1. ferroelectric LiO$_3$Ta, tungsten atom occupying a lithium lattice site (W$_\text{Li}$): HSE06 (1-/0) level relative to the valence band maximum 4.41 eV, (1-/0) level's depth below the conduction band minimum 0.99 eV
2. Cd$_2$MgSSe$_2$ in Cmc2$_1$, aluminum atom occupying a magnesium lattice site (Al$_\text{Mg}$): r²SCAN+rVV10 with HSE06 band edges (0/1+) level relative to the valence band maximum 2.43 eV, (0/1+) level's depth below the conduction band minimum 0.04 eV
3. Ga$_7$AlSb$_8$ (gallium aluminum antimonide) in F$\bar{4}$3m, vanadium atom occupying a gallium lattice site, site 24g at 0.0 0.25 0.25: HSE06 (1-/0) level relative to the valence band maximum 0.66 eV, (1-/0) level's depth below the conduction band minimum 0.27 eV
4. CuMgVO$_4$ (copper magnesium vanadium oxide) in Cmcm, aluminum atom occupying a magnesium lattice site (Al$_\text{Mg}$): DD-RSH-CAM (remark: further charges may be stable) (0/1+) level relative to the valence band maximum 1.67 eV, (0/1+) level's depth below the conduction band minimum 2.41 eV
5. Ti2Ru3As2 in R3m, interstitial H: r²SCAN with HSE06 band edges (1-/1+) level relative to the valence band maximum 0.57 eV, (1-/1+) level's depth below the conduction band minimum 0.32 eV
6. Sr3W2O9 in C2/c, V on W's site: HSE06 (1+/2+) level relative to the valence band maximum 0.71 eV, (1+/2+) level's depth below the conduction band minimum 3.59 eV, (1-/1+) level relative to the valence band maximum 1.33 eV, (1-/1+) level's depth below the conduction band minimum 2.97 eV, (2-/1-) level relative to the valence band maximum 3.33 eV, (2-/1-) level's depth below the conduction band minimum 0.96 eV
7. Ag$_2$GaAlO$_4$ (silver gallium aluminum oxide) in P$\bar{3}$m1, hydrogen at an interstitial site (H$_\text{i}$): HSE06 (0/1+) level relative to the valence band maximum 2.37 eV, (0/1+) level's depth below the conduction band minimum 0.06 eV
8. HfZrO$_4$ (hafnium zirconium oxide) in Pc, lanthanum–silicon defect pair (La$_\text{Hf}$–Si$_\text{Hf}$), an ordered alloy: r2SCAN (remark: La_Hf–Si_Hf(-1) can rearrange into a lower defect; some electrons of La_Hf–Si_Hf(-3) may be the host's own) (3-/1-) level relative to the valence band maximum 4.52 eV